substrate-free Hf₀.₅Zr₀.₅O₂ film with a thickness of 8 cation layers, cut parallel to the (011) plane of the polar Pca21 crystal, polarization along c, alternating Hf and Zr planes, 1 Cl⁻ adsorbed on the positive surface and as many H⁺ on the negative surface per 37 Å² cell
functional: HSE06 on r2SCAN+rVV10 geometries
remark: not checked against measurements; sensitive to the arrangement of H
vacuum level of the positively polarized surface relative to the negatively polarized surface: 2.82 eV

substrate-free HfO₂ film with a thickness of 5 cation layers, cut parallel to the (111) plane of the polar Pca21 crystal, bulk P along [001], NH₃ surface density of 3 per 45 Å² on each of the two faces
functional: PBEsol on r2SCAN+rVV10 geometries
remark: not checked against measurements; sensitive to the arrangement of H
vacuum level of the positively polarized surface relative to the negatively polarized surface: -1.43 eV

substrate-free ZrO₂ film with a thickness of 3 cation layers, cut parallel to the (001) plane of the polar Pca21 crystal, polar axis [001], coverage of 2 H₂O per 27 Å² on each face, with 1 H⁺ per 27 Å² shifted from the positive face to the negative face
functional: r2SCAN on r2SCAN+rVV10 geometries
remark: not checked against measurements; sensitive to the arrangement of H
vacuum level of the positively polarized surface relative to the negatively polarized surface: 0.32 eV